Simulation summary

r2SCAN meta-GGA gives monoclinic Zr3Pt2CuIn2Sb (space group Cm) a density of 9.41 g/cm³, an energy above competing phases of 11 meV/atom and a cohesive energy of 5.25 eV/atom. r²SCAN+rVV10 gives orthorhombic TaNi2Te2 (space group Pnma) a density of 9.30 g/cm³, an energy above competing phases of 3 meV/atom, a cohesive energy of 5.02 eV/atom and a states at Fermi level of 0.46 per eV per atom. r²SCAN+U predicts that triclinic LaNiO2(O2) (space group P-1) has a density of 5.62 g/cm³ and an energy above competing phases of 169 meV/atom. r2SCAN meta-GGA gives tetragonal Ti17TaIr18 (space group P4/mmm) a density of 13.79 g/cm³, an energy above competing phases of 13 meV/atom, a cohesive energy of 6.93 eV/atom and a states at Fermi level of 0.70 per eV per atom. r2SCAN meta-GGA gives tetragonal NdZnAl3 (space group I4mm) a density of 4.94 g/cm³, an energy above competing phases of 1 meV/atom and a states at Fermi level of 0.31 per eV per atom. r2SCAN meta-GGA predicts that tetragonal Zr5Te4 (space group I4/m) has a density of 7.01 g/cm³, an energy above competing phases of -21 meV/atom, a cohesive energy of 5.13 eV/atom and a states at Fermi level of 0.62 per eV per atom. r²SCAN+U gives triclinic SrLa15Ni8O32 (space group P1) a density of 6.90 g/cm³ and an energy above competing phases of 6 meV/atom. r2SCAN meta-GGA predicts that orthorhombic AuVO3 (space group Pnma) has a density of 4.86 g/cm³, an energy above competing phases of 94 meV/atom and a cohesive energy of 4.99 eV/atom. r²SCAN+rVV10 gives tetragonal indium bismuthide (space group P4/nmm) a density of 8.82 g/cm³, an energy above competing phases of 12 meV/atom, a cohesive energy of 2.62 eV/atom and a states at Fermi level of 0.23 per eV per atom. r²SCAN+rVV10 predicts that monoclinic Ba3IrO6 (space group P21/c) has a density of 7.00 g/cm³, an energy above competing phases of -3 meV/atom and a cohesive energy of 5.42 eV/atom. r2SCAN meta-GGA predicts that Hf18Si11N31 (space group P-62m) has a density of 9.23 g/cm³, an energy above competing phases of 155 meV/atom, a cohesive energy of 6.72 eV/atom and a states at Fermi level of 0.10 per eV per atom. When SnO2 (P42/mnm) is measured, the cohesive energy is 1381.1 kJ/mol (atomisation enthalpy at 298 K). When SnO2 (tetragonal, P42/mnm) is measured, the density is 6950 kg/m³ (293 K). r²SCAN+rVV10 predicts that orthorhombic stannic oxide (space group Pbca) has a density of 6.66 g/cm³ and a cohesive energy of 4.94 eV/atom.